crystal	system	method	absolute value of the imaginary frequency [1/cm]	Σq_Hirshfeld (atoms of reactant 1) [e]
transition state of the gas-phase oxidative addition Ir(EtCp)(CO) + H2O → IrH(EtCp)(OH)(CO)	singlet path	ωB97X-D3(BJ)	1305	0.05